{"compound": "Ag3PSe4", "space_group": "Pmn21", "method": "DFT-r2SCAN", "density-of-states mass of the electrons [mₑ]": 0.19, "electron mass in the lightest direction [mₑ]": 0.17, "electron mass in the heaviest direction [mₑ]": 0.23, "electrons' distance to the next band at their edge [eV]": 0.87, "density-of-states mass of the holes [mₑ]": 2.63, "hole mass in the lightest direction [mₑ]": 0.58}
{"compound": "Pb₃SnSe₃Br₂", "space_group": "P3m1", "method": "r2SCAN+rVV10", "density-of-states mass of the electrons [mₑ]": 0.31, "electron mass in the lightest direction [mₑ]": 0.21, "electron mass in the heaviest direction [mₑ]": 1.05, "electrons' distance to the next band at their edge [eV]": 0.85, "density-of-states mass of the holes [mₑ]": 0.34, "hole mass in the lightest direction [mₑ]": 0.25}
{"compound": "CaSnO3", "space_group": "R-3", "method": "DFT-r2SCAN", "density-of-states mass of the electrons [mₑ]": 0.393, "electron mass in the lightest direction [mₑ]": 0.372, "electron mass in the heaviest direction [mₑ]": 0.464, "electrons' distance to the next band at their edge [eV]": 3.47, "density-of-states mass of the holes [mₑ]": 16.58, "hole mass in the lightest direction [mₑ]": 3.399}
{"compound": "Ga₂GeO₅", "space_group": "P-1", "method": "DFT-r2SCAN", "density-of-states mass of the electrons [mₑ]": 0.30, "electron mass in the lightest direction [mₑ]": 0.29, "electron mass in the heaviest direction [mₑ]": 0.31, "electrons' distance to the next band at their edge [eV]": 2.73, "density-of-states mass of the holes [mₑ]": 5.20, "hole mass in the lightest direction [mₑ]": 1.64}
{"compound": "schafarzikite-type MgSb₂O₄", "method": "DFT-r2SCAN", "density-of-states mass of the electrons [mₑ]": 1.88, "electron mass in the lightest direction [mₑ]": 0.42, "electron mass in the heaviest direction [mₑ]": 3.61, "electrons' distance to the next band at their edge [eV]": 0.42, "density-of-states mass of the holes [mₑ]": 4.56, "hole mass in the lightest direction [mₑ]": 1.87}
{"compound": "Rb₂TlAgBr₆ (rubidium thallium silver bromide)", "space_group": "P2₁/c", "method": "r2SCAN+rVV10", "density-of-states mass of the electrons [mₑ]": 0.67, "electron mass in the lightest direction [mₑ]": 0.47, "electron mass in the heaviest direction [mₑ]": 0.76, "electrons' distance to the next band at their edge [eV]": 1.62, "density-of-states mass of the holes [mₑ]": 3.17, "hole mass in the lightest direction [mₑ]": 0.70}
{"compound": "CuZnSn₃P₅ (copper zinc tin phosphide)", "space_group": "P2₁", "method": "r2SCAN+rVV10", "density-of-states mass of the electrons [mₑ]": 0.80, "electron mass in the lightest direction [mₑ]": 0.29, "electron mass in the heaviest direction [mₑ]": 0.35, "electrons' distance to the next band at their edge [eV]": 0.00, "density-of-states mass of the holes [mₑ]": 0.57, "hole mass in the lightest direction [mₑ]": 0.24}
{"compound": "Sr8TiSn3O16", "space_group": "Immm", "method": "DFT-r2SCAN", "density-of-states mass of the electrons [mₑ]": 5.69, "electron mass in the lightest direction [mₑ]": 1.38, "electrons' distance to the next band at their edge [eV]": 0.24, "density-of-states mass of the holes [mₑ]": 3.16, "hole mass in the lightest direction [mₑ]": 1.06, "hole mass in the heaviest direction [mₑ]": 3.19}
{"compound": "Lu2CI2", "space_group": "P-3m1", "method": "r2SCAN+rVV10", "density-of-states mass of the electrons [mₑ]": 1.70, "electron mass in the lightest direction [mₑ]": 0.32, "electron mass in the heaviest direction [mₑ]": 3.26, "electrons' distance to the next band at their edge [eV]": 3.44, "density-of-states mass of the holes [mₑ]": 1.26, "hole mass in the lightest direction [mₑ]": 0.45}
{"compound": "AgSeF₅", "space_group": "Fmm2", "method": "DFT-r2SCAN", "density-of-states mass of the electrons [mₑ]": 6.27, "electron mass in the lightest direction [mₑ]": 2.06, "electron mass in the heaviest direction [mₑ]": 7.47, "electrons' distance to the next band at their edge [eV]": 2.07, "density-of-states mass of the holes in r2SCAN [mₑ]": 3.37, "hole mass in the lightest direction [mₑ]": 1.19}
{"compound": "BaO", "space_group": "P63/mmc", "method": "DFT-r2SCAN", "density-of-states mass of the electrons [mₑ]": 0.43, "electron mass in the lightest direction [mₑ]": 0.38, "electron mass in the heaviest direction [mₑ]": 0.58, "electrons' distance to the next band at their edge [eV]": 2.63, "density-of-states mass of the holes [mₑ]": 3.87, "hole mass in the lightest direction [mₑ]": 1.14, "expt.": "BaO (phase not stated): electron mass 0.59 m_e (600 K, Hall mobility)"}
{"compound": "CrAsS", "space_group": "Pmn21", "method": "r2SCAN+rVV10", "density-of-states mass of the electrons [mₑ]": 1.31, "electron mass in the lightest direction [mₑ]": 0.48, "electron mass in the heaviest direction [mₑ]": 1.55, "electrons' distance to the next band at their edge [eV]": 0.36, "density-of-states mass of the holes [mₑ]": 0.83, "hole mass in the lightest direction [mₑ]": 0.25}